Simulation summary

| crystal | symmetry | case | lab value | theory | result |
|---|---|---|---|---|---|
| hexagonal PdSe(11-20) slab | P63/mmc | 3.9 Å film | PdSe (B34, P42/m): band gap 0.2 eV (polycrystal, thermal gap, n-type) | MS2 | calculated band gap 0.00 eV |
| cubic MgCuSn | F-43m | point defect Cd_Mg, 1 in 8 | - | DFT (PBEsol) | substitution energy 0.59 eV |